DFT results

Formula	Space group	Method	Average interband dielectric loss factor ε″ over the 800–2500 nm band
Ru$_{3}$PtAl$_{4}$	R$\bar{3}$m	r²SCAN	16
BiIrTe	P21/c	r²SCAN+rVV10	7.0
Y$_{5}$GeP$_{4}$	I4/m	r²SCAN	13
CaPd4Au8	I4/mmm	r²SCAN	38
SrBi	C2/m	r²SCAN+rVV10	5.4
Tl$_{2}$InSe$_{3}$	C2/c	r²SCAN+rVV10	7.4
CaCu2Au10	Fmmm	r²SCAN	43
YMg$_{2}$Sn	P4/mmm	r²SCAN	20
Sc2MgGeC	P4/mmm	r²SCAN	15
NbW$_{4}$Ir$_{5}$	P4/mmm	r²SCAN	21
LaPt4Al	Cmmm	r²SCAN	45
Sc$_{6}$FeSb$_{2}$	P$\bar{6}$2m	r²SCAN	29